Simulation summary

Crystal; Symmetry; Theory; Result
Na2ZnF4; Fd-3m; r2SCAN; atomic volume 13.0 A^3/atom
Sc2ZrO2S2; P63/mmc; r2SCAN; atomic volume 14.8 A^3/atom
CrTiO3; P-1; r2SCAN+U; calculated band-gap energy 1.23 eV
CsTi2F6; C2/c; r2SCAN+U; formation energy from the elements -3.47 eV atom⁻¹